Calculated properties

Within PBEsol, neutral Vac_Te (6-fold site) in a sheet of Bi2Te3 (35-atom cell) is found to have a CBM depth below vacuum of 4.3 eV.
Within PBEsol, YScNb2O8 (P2) is found to have a Nb–neighbour distance averaged over the 4 closest atoms of 1.915 Å.
Within PBE, neutral Sb_Nb in Na2NbSbO6 (R3) (40-atom cell, from the pure elements) is found to have a ΔEf of 4.1 eV.
Within AM05, CsRbKScH6 (F-43m) is found to have a one-third of the trace of the high-frequency dielectric tensor of 3.190.
Within PBE+D3(BJ), a free-standing 2D crystal of SnSSe (P3m1) (2 layers) is found to have an ionization potential of 6.2 eV.
A neutral Al-on-Sb antisite in Al3As2Sb (I-4m2) (54-atom cell) was studied in r²SCAN, where its calculated widest DOS gap near the Fermi level EF equals 0.717 eV and its calculated gap between the highest occupied and lowest unoccupied levels equals 0.000 eV.
ordered Ge0.5Si2.5N4 (Pm) was studied in PBEsol, where its lattice constant a equals 7.677 Å, its lattice parameter b equals 2.938 Å, its c equals 7.701 Å, its calculated density equals 3.581 g/cm3, its mean NN distance equals 1.742 Å and its conventional unit cell angle β equals 119.8 deg.
a (001)-oriented AuIn2Sb2 surface (P2/c) (8.6 Å film) was studied in r²SCAN (remark: doubtful: it includes the strain energy of another functional's geometry), where its surface energy γ equals 0.3 J m-2.
Within PBE, Mg_Bi in a sheet of BiSbS3 (1 in 4) (remark: doubtful) is found to have an electron work function of 5.9 eV.
Within PBEsol, a (11-20)-oriented CdHg2Te3 surface (P3m1) (6.9 Å film) is found to have a surface energy γ of 0.2 J m-2.
The (0001) surface of Al2Cu (P-3m1) (12.4 Å film) was studied in optB88-vdW, where its electron work function equals 4.4 eV.
A (11-20)-oriented film of NaCrSe2 (about 8 Å thick (on the ordered crystal's own axes), with Hg for the outermost Na) was studied in PBE, where its net magnetic moment μ equals 0.6 Bohr magnetons per atom.
Within HSE06, a (010)-oriented YSc2N3 surface (Immm) (9.4 Å film) is found to have a CBM depth below vacuum of 2.7 eV.
Within PBEsol, a (010)-oriented Pt2Si surface (Pnma) (7.3 Å film) (remark: doubtful) is found to have a density of electronic states g(E) within roughly 0.2 eV on either side of the Fermi level of 0.317 states/eV per atom.
Within PET-OMat-S (machine-learned potential), ordered CdSnAs0.5P1.5 (C2) is found to have a V/N of 27 A^3/atom.
Within HSE06@PBE, a free-standing 2D crystal of ZnPS3 (C2/m) (2 layers) is found to have an ionization potential of 6.7 eV.
Within MACE-MPA-0 (machine-learned potential), neutral Vac_Cd in pseudocubic CdIn2Se4 (28-atom cell, from the pure elements) is found to have a ΔEf of 2.6 eV.
Within PBEsol, a (101)-oriented film of CuO (about 8 Å thick, with Se for the outermost O) is found to have an electron work function of 4.9 eV.
Pb_Sn in beta-Sn (12.5% Pb) was studied in r²SCAN, where its density of electronic states g(E) within roughly 0.4 eV on either side of the Fermi level equals 0.464 states/eV per atom.
Within PBEsol, MoN (P63/mmc) (remark: doubtful: it includes the strain energy of another functional's geometry) is found to have a formation enthalpy of -0.8 eV per atom. As measured, MoN (phase not stated) has a formation enthalpy of -17 kcal/mol.
A (10-11)-oriented film of CaZn2Sb2 (about 14 Å thick, with Sn for the outermost Zn) was studied in HSE06, where its CBM depth below vacuum equals 3.0 eV.
Within rSCAN, LiAg2Ge (Fm-3m) (remark: doubtful: it includes the strain energy of another functional's geometry) is found to have a formation enthalpy of -0.1 eV per atom.
a (100)-oriented KLaHf2O6 surface (I-42m) (11.4 Å film) was studied in PBE, where its ionization potential equals 5.7 eV.
The (010) surface of TiO2-II (Pbcn) (8.4 Å film) was studied in r²SCAN, where its CBM depth below vacuum equals 4.5 eV. Measurements on TiO2 (rutile, P42/mnm) find an electron affinity of 4 eV.